DFT results

At the r2SCAN+rVV10//rev-vdW-DF2 level, *AlHCl → *AlH + *Cl on Ni2Al3(10-11) (Al-terminated) (remark: the same calculation in rev-vdW-DF2 missed its lab check) shows an activation barrier from the adsorbed reactant of 0.28 eV.
At the rev-vdW-DF2 level, the dissociation step *Hf(NH2)I4 → *HfI4 + *NH2 on the (100) facet of HfN terminated by both Hf and N (remark: this method missed its lab check) shows an activation barrier from the adsorbed reactant of 1.01 eV.
According to r2SCAN+rVV10//rev-vdW-DF2, the reaction Al(C2H5)2(dmap)* → Al(C2H5)2* + dmap* on Al/Cu-terminated θ-CuAl2(101) (dmap: 1-dimethylamino-2-propoxide) (remark: the same calculation in rev-vdW-DF2 missed its lab check) has an activation barrier from the adsorbed reactant of 0.83 eV and an energy of the transition state relative to the gas-phase reactant of -0.95 eV.
According to optB88-vdW//rev-vdW-DF2, Si3H8(a) → SiH3SiHSiH3(a) + H(a) on Si-terminated TaSi2(10-12) predosed to a coverage of 15.7 F atoms/nm² (surface cell area 1.53 nm²) (remark: the same calculation in rev-vdW-DF2 missed its lab check on clean surfaces' barriers; the surface itself rearranges; the layer rearranges into a lower form than its reference; an adsorbed state may be short-lived; it may split as it lands; the layer has a lower arrangement that the search missed; counts from the reactant's rearranged layer; the top may be too high, as its layer is in a higher form than the reactant's; the search may have missed a lower arrangement of the layer; may include a further rebuilding of the surface) has an activation barrier from the adsorbed reactant of 1.36 eV.